DFT results

compound  symmetry  case  functional  result
ZnBe3Se4 (zinc beryllium selenide)  I-42m  temperature: 300  r2SCAN+rVV10  maximum directional lattice thermal conductivity at 300 K from the Boltzmann transport equation with r2SCAN 27.02 W/m-K; κ_L (avg., isotopically pure, 300 K, r2SCAN-BTE) 30.44 W/m-K; Γ_4ph/Γ_total of heat-carrying phonons at 300 K (r2SCAN, BTE) 6.1 %; phonon mean free path at 50% cumulative lattice thermal conductivity at 300 K (BTE, r2SCAN) 180.5 nm; κ_lat along the a axis at 300 K from the phonon Boltzmann equation in r2SCAN 27.02 W/m-K; lattice thermal conductivity along the b axis at 300 K (BTE, r2SCAN) 27.02 W/m-K
Te8S  C2  temperature: 900, bands: hse06, carriers: electrons, doping: 19  strained cells' levels (r2SCAN, without spin-orbit coupling)  electron deformation potential 1.8 eV
KMgPO4·H2O  Pc  -  r²SCAN  bulk elastic modulus 53 GPa
YCI  C2/m  spin-orbit: if heavy  Eliashberg theory (on r2SCAN's linear response, with PBEsol's spin-orbit correction)  coherence length ξ of the defect-free superconductor from r2SCAN, with any correction for spin-orbit interaction 27 nm; relative spread of the superconducting gap over the Fermi surface (r2SCAN, with any SOC correction) 23 %; electron–phonon coupling constant times mean square phonon energy (r2SCAN, including any spin–orbit correction) 1423 meV²